DFT results

With DFT-r2SCAN, we obtain for Ti3PtC2 (P63/mmc) a spectral reflectance R(λ) at 450 nm of 43 %, a spectral reflectance R(λ) at 550 nm of 52 %, a spectral reflectance R(λ) at 633 nm of 56 % and a spectral reflectance R(λ) at 650 nm of 55 %.

With r2SCAN+rVV10, we obtain for La4 S1 Sb1 Te2 (P2/m) a spectral reflectance R(λ) at 450 nm of 27 %, a spectral reflectance R(λ) at 550 nm of 24 %, a spectral reflectance R(λ) at 633 nm of 19 % and a spectral reflectance R(λ) at 650 nm of 18 %.